Simulation summary

- potassium nickel oxide K<sub>4</sub>NiO<sub>4</sub> [C2/m]: hybrid DFT (HSE06) mean distance from K to its 4 nearest neighbours 2.701 Å